compound & symmetry & system & functional & remark & sum of Hf atomic spin populations [electrons] & sum of O atomic spin populations [electrons] & sum of Ti atomic spin populations [electrons] \\
\hline
HfO2 & Pca21 & Ti on Hf's site, charge -1, spin 1/2, about C1 symmetry & PBEsol on HSE06 geometries & the electron may be partly the host's own & 0.05 & 0.10 & 0.85 \\